First-principles data

Calculations on an O atom (bonded to 3 In and 1 Ga at 2.00 to 2.37 Å) in amorphous mixed oxide of indium, gallium and zinc in the atomic proportions 2:1:2 (no defects, quench #7) with HSE06 on r2SCAN geometries (remark: such values missed their lab check; a learned potential made the glass) yield a C_Q(¹⁷O) of 4.37 MHz.
Calculations on an O atom (bonded to 3 In and 1 Ga; 3.23 Å from the defect) at interstitial H (charge +1; as a hydroxyl; nearest metals Ga at 2.4 Å, In at 2.6 Å, Ga at 2.7 Å, Ga at 2.7 Å and In at 3.2 Å) in amorphous mixed oxide of indium, gallium and zinc in the atomic proportions 3:2:1 with HSE06 on r2SCAN geometries (remark: such values missed their lab check; a learned potential made the glass) yield a C_Q(¹⁷O) of 1.13 MHz.
Calculations on an O atom (bonded to 1 In and 2 Ga; 3.21 Å from the defect) at an O vacancy (charge 0; the missing O was bonded to 2 In and 2 Ga; nearest metals Ga at 1.7 Å, In at 2.3 Å, Ga at 2.4 Å, In at 2.5 Å and Ga at 3.5 Å) in amorphous In-Ga oxide (In:Ga = 3:1) with DFT-r2SCAN (remark: such values missed their lab check; a learned potential made the glass; the structure isn't a minimum in HSE06; it may ionize in a larger cell) yield a C_Q(¹⁷O) of 3.72 MHz and an electric-field-gradient (EFG) asymmetry η of 0.23.
Calculations on an O atom (bonded to 2 In and 2 Ga; 2.96 Å from the defect) at interstitial H (charge -1; as a hydroxyl; nearest metals Ga at 2.4 Å, Ga at 2.5 Å, In at 3.1 Å, Ga at 3.3 Å and Ga at 3.3 Å) in amorphous mixed oxide of indium, gallium and zinc in the atomic proportions 1:2:1 with LAK on r2SCAN geometries (remark: such values missed their lab check; a learned potential made the glass; metals trap two of the electrons, and in HSE06 such forms are almost never as stable as charge +1; includes a lasting rearrangement of the glass; the sign means little, as η is near 1) yield a C_Q(¹⁷O) of -3.46 MHz.
With DFT-r2SCAN, we obtain for an O atom (bonded to 1 In and 2 Ga at 1.84 to 2.17 Å) in indium gallium oxide (amorphous, 1 In per 5 Ga) (no defects, quench #5) (remark: such values missed their lab check; a learned potential made the glass) a C_Q(¹⁷O) of 4.64 MHz and an electric-field-gradient (EFG) asymmetry η of 0.39.
With HSE06 on r2SCAN geometries, we obtain for an O atom (bonded to 3 In and 1 Ga; 3.49 Å from the defect) at an O vacancy holding two H (charge +2; as one H on metal and a hydroxyl; the missing O was bonded to 1 In and 2 Ga; nearest metals Ga at 2.0 Å, Ga at 2.1 Å, In at 2.4 Å, In at 3.0 Å and Ga at 3.7 Å) in indium gallium oxide (amorphous, 2 In per 1 Ga) (remark: such values missed their lab check; a learned potential made the glass) a C_Q(¹⁷O) of 2.47 MHz.
Calculations on an O atom (bonded to 3 In and 1 Zn; 2.56 Å from the defect) at an O vacancy with one H 3.5 Å away (charge -1; as H on metal; the missing O was bonded to 3 In and 1 Zn; the metals nearest to the vacant site are In at 1.9 Å, In at 2.2 Å, In at 2.2 Å, In at 2.4 Å and Zn at 2.9 Å) in amorphous mixed oxide of indium, gallium and zinc in the atomic proportions 4:2:3 with HSE06 on r2SCAN geometries (remark: such values missed their lab check; a learned potential made the glass; it may ionize in a larger cell; metals trap two of the electrons, and in HSE06 such forms are almost never as stable as charge +1; the sign means little, as η is near 1) yield a C_Q(¹⁷O) of -3.41 MHz.
Calculations on an O atom (bonded to 1 In, 1 Ga and 2 Zn; 2.65 Å from the defect) at an O vacancy (charge +2; the missing O was bonded to 3 In; nearest metals In at 2.5 Å, In at 2.6 Å, In at 3.0 Å, Zn at 3.2 Å and Zn at 3.4 Å) in amorphous In-Ga-Zn oxide (In:Ga:Zn = 3:1:2) with LAK on r2SCAN geometries (remark: such values missed their lab check; a learned potential made the glass; the sign means little, as η is near 1) yield a C_Q(¹⁷O) of -3.69 MHz.
Calculations on an O atom (bonded to 2 In and 2 Zn; 3.16 Å from the defect) at interstitial H (charge -1; as a hydroxyl; nearest metals Zn at 2.4 Å, Ga at 2.4 Å, Zn at 2.4 Å, Zn at 2.7 Å and Ga at 3.1 Å) in amorphous mixed oxide of indium, gallium and zinc in the atomic proportions 2:1:3 with LAK on r2SCAN geometries (remark: such values missed their lab check; a learned potential made the glass; it may ionize in a larger cell; metals trap two of the electrons, and in HSE06 such forms are almost never as stable as charge +1) yield a C_Q(¹⁷O) of 1.38 MHz.
Calculations on an O atom (bonded to 2 Ga at 1.83 Å) in indium gallium oxide (amorphous, 1 In per 2 Ga) (no defects, quench #7) with DFT-r2SCAN (remark: such values missed their lab check; a learned potential made the glass) yield a C_Q(¹⁷O) of 4.77 MHz and an electric-field-gradient (EFG) asymmetry η of 0.80.
With HSE06 on r2SCAN geometries, we obtain for an O atom (bonded to 1 In and 2 Ga; 3.67 Å from the defect) at an O vacancy holding one H (charge +1; as H on metal; the missing O was bonded to 1 In and 2 Ga; nearest metals Ga at 1.8 Å, In at 2.2 Å, Ga at 2.5 Å, Ga at 3.4 Å and Ga at 3.8 Å) in amorphous mixed oxide of indium, gallium and zinc in the atomic proportions 2:3:1 (remark: such values missed their lab check; a learned potential made the glass) a C_Q(¹⁷O) of 4.14 MHz.
With DFT-r2SCAN, we obtain for an O atom (bonded to 2 In, 1 Ga and 1 Zn; 3.46 Å from the defect) at interstitial H (charge -1; as a hydroxyl; nearest metals In at 2.4 Å, In at 2.6 Å, Zn at 2.6 Å, Zn at 2.8 Å and Ga at 2.9 Å) in melt-quenched amorphous InGaZnO4 (quench rate 270 K/ps) (remark: such values missed their lab check; a learned potential made the glass; it may ionize in a larger cell; metals trap two of the electrons, and in HSE06 such forms are almost never as stable as charge +1; includes a lasting rearrangement of the glass; the sign means little, as η is near 1) a C_Q(¹⁷O) of -3.02 MHz and an electric-field-gradient (EFG) asymmetry η of 0.96.
With DFT-r2SCAN, we obtain for an O atom (bonded to 2 In and 2 Zn; 3.56 Å from the defect) (the lower in coupling of 2 such) at an O vacancy (charge +2; the missing O was bonded to 1 In and 2 Zn; nearest metals Zn at 2.0 Å, Zn at 2.1 Å, In at 2.2 Å, Zn at 3.4 Å and Zn at 3.6 Å) in indium zinc oxide (amorphous, 1 In per 1 Zn) (remark: such values missed their lab check; a learned potential made the glass; the sign means little, as η is near 1) a C_Q(¹⁷O) of -1.37 MHz and an electric-field-gradient (EFG) asymmetry η of 0.94.
With DFT-r2SCAN, we obtain for an O atom (bonded to 4 Zn; 2.83 Å from the defect) at an O vacancy holding two H (charge 0; as two H on metals; the missing O was bonded to 2 In and 2 Zn; nearest metals Zn at 1.9 Å, In at 2.4 Å, Zn at 2.6 Å, In at 2.8 Å and Zn at 3.0 Å) in indium zinc oxide (amorphous, 1 In per 2 Zn) (remark: such values missed their lab check; a learned potential made the glass) a C_Q(¹⁷O) of -3.87 MHz and an electric-field-gradient (EFG) asymmetry η of 0.54.
With HSE06 on r2SCAN geometries, we obtain for an O atom (bonded to 3 In and 1 Zn; 3.01 Å from the defect) at an O vacancy (charge 0; the missing O was bonded to 4 In; nearest metals In at 1.9 Å, In at 2.3 Å, In at 2.5 Å, In at 2.7 Å and Zn at 3.1 Å) in indium zinc oxide (amorphous, 5 In per 1 Zn) (remark: such values missed their lab check; a learned potential made the glass; it may ionize in a larger cell) a C_Q(¹⁷O) of 4.91 MHz.
With LAK on r2SCAN geometries, we obtain for an O atom (bonded to 4 Zn; 2.80 Å from the defect) at an O vacancy holding two H (charge +2; as one H on metal and a hydroxyl; the missing O was bonded to 2 In and 2 Zn; nearest metals Zn at 1.9 Å, Zn at 1.9 Å, In at 2.6 Å, In at 2.9 Å and Zn at 3.3 Å) in indium zinc oxide (amorphous, 1 In per 5 Zn) (remark: such values missed their lab check; a learned potential made the glass) a C_Q(¹⁷O) of 2.89 MHz.